Computed values

We ran DFT-r2SCAN on Co₄Ni₅ [I4/mmm, no. 139] and found that its elongation of the Wulff shape is 1, its ECS flatness is 1, its fraction of the Wulff shape covered by the predominant {hkl} family is 58 %, its Wulff-averaged surface energy is 2.36 J/m2, its energy of formation of a 5 nm nanocrystal is 0.201 eV per atom and its Wulff shape sphericity Ψ is 0.94.
When chalcopyrite MgSnAs2 [I-42d] is calculated with r²SCAN+rVV10, the calculated band gap is 1.0 eV.